Formula	Case	Method	Remark	Harmonic free energy of adsorption at 10 Pa (200 °C) [eV]	Harmonic free energy of adsorption at 10 Pa (300 °C) [eV]	Harmonic free energy of adsorption at 10 Pa (400 °C) [eV]
Ir(acac)(CO)2 adsorbed on Ir(100)	acac: acetylacetonate	r²SCAN+rVV10//rev-vdW-DF2	the same calculation in rev-vdW-DF2 missed its lab check on binding energies	-2.64	-2.33	-2.02
AlH2(EtCp) adsorbed on Al-terminated NiAl(100)	-	RPBE//rev-vdW-DF2	the same calculation in rev-vdW-DF2 missed its lab check on binding energies; an adsorbate's ring lies on the surface, and has nearly left its metal	-0.27	0.07	0.41
Al(C2H5)Cl2 adsorbed on Al/Ru-terminated RuAl(110)	-	optB88-vdW//rev-vdW-DF2	the same calculation in rev-vdW-DF2 missed its lab check on binding energies	-0.96	-0.68	-0.40
Al(CH3CH(CH2)CH3)2(Me-amd) adsorbed on Al-terminated Ni2Al3(10-11)	Me-amd: N,N'-dimethylacetamidinate	rev-vdW-DF2	this method missed its lab check on binding energies	-0.60	-0.24	0.13
AlH2(acac) adsorbed on Al/Cu-terminated θ-CuAl2(101)	acac: acetylacetonate	optB88-vdW//rev-vdW-DF2	the same calculation in rev-vdW-DF2 missed its lab check on binding energies	-0.11	0.21	0.52
CH$_3$Cl(ads) on Rh(100)	-	optB88-vdW//rev-vdW-DF2	the same calculation in rev-vdW-DF2 missed its lab check on binding energies	0.40	0.61	0.82
HF* on Si-terminated ZrSi$_2$(021) (c < a < b)	-	rev-vdW-DF2	this method missed its lab check on binding energies	0.57	0.78	1.00